Calculated properties

Q: What does DFT-r2SCAN give for Fe$_{3}$PtPd in P4mm, #99?
A: The net magnetization is 2.0 μB/atom.

Q: What does DFT-PBEsol give for WNb in Cmmm, #65?
A: The crystallographic density D$_{x}$ is 13.98 g/cc, the average nearest-neighbor distance is 2.769 angstrom, the a is 3.204 angstrom, the cell parameter along the b axis is 4.516 angstrom, the unit-cell parameter c is 4.542 angstrom and the W-site bond length averaged over the 8 nearest neighbours is 2.774 angstrom.

Task: estimate the DFT-r2SCAN result for VHf$_{2}$IrO$_{8}$ in Imm2, #44 (P = 10 GPa) (remark: doubtful).
Answer: unit-cell parameter c 6.066 angstrom

Task: estimate the PET-OMat-S (machine-learned potential) result for MoMnAl in I4mm, #107.
Answer: formation energy -0.2 eV atom⁻¹

Q: What does RPBE give for La$_{3}$Si$_{2}$ in P4/mbm, #127?
A: The DOS within ~0.2 eV of E$_{F}$ is 1.100 states/eV per atom.

Task: estimate the HSE06@PBE result for MgZnS$_{2}$ in Cm, #8 (+1.2% equibiaxial strain in (001)).
Answer: computed energy gap 3.8 eV

Task: estimate the PBE+D3(BJ) result for a 2D form of Cd$_{2}$AsI (remark: doubtful).
Answer: VBM depth below vacuum 4.2 eV

Q: What does DFT-PBE give for Ti$_{3}$V$_{2}$CN$_{4}$ in R3m, #160 (P = 3 GPa)?
A: The computed energy gap is 0.0 eV.